First-principles data

r²SCAN gives SiO2 in P41212 (α-cristobalite structure, in tension along [110], other stresses relaxed) (remark: the structure may change to another form before the highest stress; past the peak, where the crystal may have given way; past the first instability in r2SCAN) a distance between the Si-O neighbours that the load stretches most (at 55% tensile strain) of 2.126 Å.